We ran DFT (PBEsol) on a neutral missing nitrogen atom (v_N) (next to 2 Hf and 4 Zr) in ordered Hf0.75Zr0.25N (#123) (relative to the pure elements, supercell of 32 atoms) and found that its formation energy is 3.34 eV.
When a neutral In interstitial in ScInAlAs3 (P3m1) (24-atom cell, from the pure elements) is calculated with DFT (PBE) (remark: doubtful: it includes the strain energy of another functional's geometry), the formation energy is 1.92 eV.
When a neutral sulfur interstitial (S_i) in Cu2ZnSnS2Se2 (#42) (relative to the pure elements, supercell of 32 atoms) is calculated with DFT (PBEsol), the formation energy is 1.71 eV.
We ran SevenNet-0 (machine-learned potential) on a neutral missing antimony atom (v_Sb) in LiSbS2 (#15) (relative to the pure elements, supercell of 32 atoms) and found that its formation energy is 0.03 eV.